Computed values

When Sc4Zn2SeS in C2/m ((2+2) SL) is calculated with r2SCAN, the average nearest-neighbor distance around S (CN = 6) is 2.623 Å and the average nearest-neighbor distance around Se (CN = 6) is 2.752 Å.

When Zr8TeSe2S in P2/m ((2+2) SL) is calculated with r2SCAN (remark: doubtful: the cells may differ in a second way, such as a distortion that only some of them made, so their differences needn't come from the stated change), the average nearest-neighbor distance around S (CN = 6) is 2.695 Å and the average nearest-neighbor distance around Te (CN = 6) is 2.896 Å.